In the lab, In0.25Ga0.75As (alloy, F-43m) shows a band gap of 1.18 eV (film, strained on GaAs, optical measurement). ordered In0.25Ga0.75As (P3m1, no. 156) was studied in HSE06, where its calculated E_g^dir equals 0.787 eV. Within HSE06, ZnPb3S3Se (R3m) is found to have a lowest q = 0 optical phonon frequency ν_opt (minus sign if imaginary) of -54.73 cm⁻¹. Within r²SCAN, Si4GeSn3 (P-43m) is found to have a V/N of 25.7 Å³/atom. CuNi3 (P4/mmm, no. 123) was studied in r2SCAN+SOC, where its near-Fermi-level density of states (DOS, window half-width ≈ 0.2 eV) equals 0.997 states/eV per atom, its maximum site-projected spin moment equals 0.729 μ_B and its maximum absolute site-resolved orbital moment m_orb equals 0.047 μ_B. Within r2SCAN+D4, Cu2SrO2 (I41/amd, no. 141) is found to have a V/N of 14.4 Å³/atom. LaAgSb (I41md) was studied in MACE-MPA-0 (machine-learned potential) (remark: without LO-TO splitting), where its highest-frequency Γ mode without LO–TO splitting equals 178 cm⁻¹. Within PBEsol+SOC, NiLaO4 (P-1, no. 2) (+1% axial strain in the [001] direction) is found to have a net magnetic moment μ of 0.16 Bohr magnetons per atom. Au2Y2Te (P-6m2, no. 187) was studied in r²SCAN, where its lowest q = 0 optical phonon frequency ν_opt (minus sign if imaginary) equals 40.29 cm⁻¹. Experiment gives unstrained YN (Fm-3m) a band gap of 1.5 eV. Within GW (G₀W₀@PBEsol), YN (P63/mmc, no. 194) ([1-100]–[11-20] shear strain: +3%) is found to have a calculated E_g of 1.62 eV. Within GAM, Ga4AlAs3Sb2 (R3m) (+2.4% biaxial strain in the (10-10) plane) (remark: doubtful: differences from other cells or methods may come from unequal k-meshes, smearings or other settings) is found to have a lowest q = 0 optical phonon frequency ν_opt (minus sign if imaginary) of 32.91 cm⁻¹. Ti2CO (P-3m1, no. 164) was studied in SCAN, where its V/N equals 10.0 Å³/atom. Within r²SCAN, Rh5Ni (P4/mmm) (+2% uniaxial strain along [001], other dimensions held) is found to have a near-Fermi-level density of states (DOS, window half-width ≈ 0.2 eV) of 1.413 states/eV per atom, an energy difference ΔE with respect to the unstrained lattice of 6.403 meV atom⁻¹ and a σ_uniaxial (tensile > 0) of 7.345 GPa. Within PBEsol, Hg2Cd2BeTe5 (P1, no. 1) is found to have a CBM effective mass of 0.05 mₑ. Within HSE06, LiAgAl2Te3Se (Cm) is found to have a calculated E_g of 1.79 eV. ordered Si0.5Ge0.5 (R-3m, no. 166) (-0.75% equibiaxial strain in (0001)) was studied in r²SCAN, where its lattice constant a equals 3.894 Å, its c equals 19.28 Å, its theoretical density equals 3.964 g cm⁻³, its mean nearest-neighbour distance equals 2.386 Å, its shortest Ge–neighbor distance in the first coordination shell equals 2.399 Å and its longest center-to-vertex distance in the Ge coordination polyhedron equals 2.411 Å. AlCu5 (P-62m, no. 189) was studied in HSE12s, where its near-Fermi-level density of states (DOS, window half-width ≈ 0.2 eV) equals 0.213 states/eV per atom. SrMg2S3 (P-3m1) was studied in PBEsol+D3(BJ), where its calculated E_g equals 2.31 eV. Rh6Sc2B (Fm-3m, no. 225) (lattice fixed to that of Ti2Rh6B) was studied in HISS, where its near-Fermi-level density of states (DOS, window half-width ≈ 0.2 eV) equals 0.406 states/eV per atom. ordered Rb2S0.5Se0.5 (R-3m, no. 166) was studied in PET-OMAD-S (machine-learned potential), where its lowest q = 0 optical phonon frequency ν_opt (minus sign if imaginary) equals 43.86 cm⁻¹, its average lattice thermal conductivity at 300 K equals 1.511 W/(m K), its κ_L (⊥ c, 300 K) equals 1.468 W/(m K), its lattice thermal conductivity κ_L along c at 300 K equals 1.597 W/(m K) and its average κ_L at 300 K (isotopically pure) equals 1.516 W/(m K). Within SevenNet-l3i5 (machine-learned potential), KClF6 (R-3, no. 148) (+1.5% axial strain in the [11-20] direction) (remark: doubtful) is found to have a V/N of 15.0 Å³/atom. RbGeH2 (C2, no. 5) was studied in PBEsol, where its enthalpy of formation equals -0.15 eV atom⁻¹. MoHf2 (P4/mmm, no. 123) was studied in r²SCAN, where its theoretical density equals 12.80 g cm⁻³, its mean nearest-neighbour distance equals 2.869 Å, its lattice constant a equals 3.362 Å, its c equals 10.39 Å and its mean radius of the first coordination shell around the hafnium site equals 3.150 Å. Mn2CoAl (F-43m) (+1.5% shear strain between [110] and [001]) was studied in CHGNet 0.3.0 (machine-learned potential), where its energy difference ΔE with respect to the unstrained lattice equals 0.597 meV atom⁻¹ and its shear stress τ equals 1.112 GPa. ScHgRbF6 (P312, no. 149) (-2.4% axial strain in the [11-20] direction) was studied in r²SCAN, where its static relative permittivity equals 7.6. SnCdCu2SeS3 (Cm, no. 8) was studied in MACE-MPA-0 (machine-learned potential), where its speed of sound (shear waves, polycrystal) equals 2.040 km s⁻¹ and its Θ_D (elastic) equals 241.1 K. NbSn2Te6 (C2/m, no. 12) was studied in optPBE-vdW, where its V/N equals 32.1 Å³/atom. In4LaY (F-43m) was studied in PBEsol, where its isotropically averaged Drude plasma energy equals 3.125 eV, its (ρλ)_avg over directions equals 23.21 10⁻¹⁶ Ω m², its Poisson's ratio ν_H in the Hill approximation equals 0.272, its v_L (polycrystal) equals 3.862 km s⁻¹, its speed of sound (shear waves, polycrystal) equals 2.162 km s⁻¹ and its Θ_D (elastic) equals 243.8 K. InRh3 (I4/mmm, no. 139) was studied in vdW-DF3-opt2 (remark: doubtful: it includes the strain energy of another functional's geometry), where its enthalpy of formation equals -0.16 eV atom⁻¹. Within r²SCAN, B3 BeTe is found to have a V/N of 22.7 Å³/atom. BiInK2I4Br2 (P1, no. 1) was studied in PET-OMat-S (machine-learned potential), where its bulk modulus B equals 11 GPa. Within PET-OMAD-S (machine-learned potential), ordered ScTe0.5Se0.5 (P-6m2, no. 187) (+4.5% axial strain in the [0001] direction) is found to have an energy difference ΔE with respect to the unstrained lattice of 8.677 meV atom⁻¹ and a σ_uniaxial (tensile > 0) of 2.993 GPa. Zr4AsO2S (P-6m2, no. 187) was studied in HSE06 (remark: doubtful: it includes the strain energy of another functional's geometry), where its enthalpy of formation equals -1.80 eV atom⁻¹.